According to ωB97M-V/SMD//B3LYP-D4, Si–Si bond breaking by HF attack on Si(SiH3)(OH)2-SiH3 in water (cluster model for Si) (no further explicit waters, etchant at 1 mol/L, direct path with no adduct) (remark: this method missed its lab check) has an electronic energy of the reactant complex relative to the separated reactants of -29.0 kJ/mol, an electronic energy of the transition state relative to the separated reactants (Si-F forms, Si-Si breaks and H transfer) of 123.0 kJ/mol and an electronic energy of the product complex relative to the separated reactants of -168.1 kJ/mol.